Computed values

a single Ti adatom on Cu(110) under 1.5% of biaxial compression by RPBE (remark: not checked against measurements) → hopping diffusion barrier in the easiest direction 0.154 eV, hopping diffusion barrier in the second easiest direction 1.458 eV, barrier for exchange with a surface atom 0.147 eV